| Compound | Space group | measured | Functional | Result |
|---|---|---|---|---|
| ordered Co2Sn3Te1.5S1.5 | R-3 | - | HSE | computed smallest direct band-gap energy Eg,dir 0.88 eV |
| YScO3 | Pnma | YScO3 (phase not stated): band gap = 5.8 eV (film, co-sputtered on Ge) | HSE | computed smallest direct band-gap energy Eg,dir 6.33 eV; computed band gap in the presence of spin-orbit coupling 6.33 eV |
| Li2Ca(O2)2 | C2/m | - | HSE | computed smallest direct band-gap energy Eg,dir 4.99 eV |
| Ge2Se3 | Cmcm | Ge2Se3 (amorphous): optical gap = 1.8 eV | HSE | computed smallest direct band-gap energy Eg,dir 1.74 eV; computed band gap in the presence of spin-orbit coupling 1.51 eV |
| PtAl2V2Te7 | P-3m1 | - | r2SCAN+rVV10 | computed smallest direct band-gap energy Eg,dir 0.25 eV |
| CrMoN4 | Pmmn | - | HSE | computed smallest direct band-gap energy Eg,dir 1.00 eV |
| GaAl(BO3)2 | P2/c | - | HSE | computed smallest direct band-gap energy Eg,dir 6.18 eV |
| PbSnIr2O6 | P6_3/m | - | HSE | computed smallest direct band-gap energy Eg,dir 2.71 eV; calculated density 8.86 g/cm3; formation energy with respect to competing phases 83 meV/atom |